Computed values

Crystal & Theory & Refractive index at long wavelengths & Electronic permittivity & Refractive index at 589 nm & Onset of direct absorption at 1 per μm [eV] & Calculated onset above band gap [eV] & Onset of direct absorption at 10 per μm [eV] \\
\hline
cubic antiperovskite Ca$_{3}$BiN & r2SCAN shifted to the HSE06 gap & 3.00 & 8.99 & 3.38 & 1.07 & 0.02 & 2.21 \\